First-principles data

Al₂BiSb [I4̄2d], (110) surface plane / r2SCAN+rVV10 / specific surface energy 0.67 J/m²